## Cr1 Cs8 F1 N9 O5(130) surface in C2, #5, spin polarisation off
r2SCAN results
surface energy: 0.16 J/m2

## TeS2 in C2, (40-1) surface
r²SCAN+D4 results
surface energy: 0.19 J/m2

## C1 O1 Se1 Th2(01-12) surface in P3m1, #156
r2SCAN results
surface energy: 0.99 J/m2

## As2 Te3(100) surface in Ia-3, #206
r²SCAN+D4 results
surface energy: 0.30 J/m2

## Fe3 Mn1 V4(111) surface in P4/mmm, #123
r2SCAN results
surface energy: 2.67 J/m2

## Fe7Ge in Im-3m, (411) surface
r²SCAN+rVV10 results
surface energy: 2.72 J/m2

## Ca1 O12 Pd3 Ti4(100) surface in Im-3, #204
r2SCAN results
surface energy: 2.28 J/m2

## K2GeH6 in Fm-3m, (551) surface
r2SCAN results
surface energy: 0.18 J/m2

## CrTa17N9 in Cm, (110) surface
r2SCAN results
surface energy: 3.09 J/m2

## Ir2WO6 in P2/c, (11-1) surface
r2SCAN results
surface energy: 1.70 J/m2

## Fe8 Nb1 Zr3(001) surface in P-4m2, #115
r²SCAN+rVV10 results
surface energy: 2.78 J/m2

## Co7Ge3 in C2/m, (31-1) surface
r2SCAN results
surface energy: 1.67 J/m2

## Bi3 Co1(0001) surface in R32, #155
r²SCAN+rVV10 results
surface energy: 0.29 J/m2

## C1 Cl3 Cs4 N1(211) surface in Aem2, #39
r2SCAN results
surface energy: 0.17 J/m2

## B1 Be1 Ta1(10-13) surface in P6_3/mmc, #194
r2SCAN results
surface energy: 3.67 J/m2

## Sc2NiCu in P21/m, (11-1) surface, no spin
r2SCAN results
surface energy: 1.54 J/m2